First-principles data

[PBE] NbVN2 (11-20) surface [P3m1], t_film = 9.3 Å: density of states within about 0.2 eV of the Fermi energy = 0.754 states/eV per atom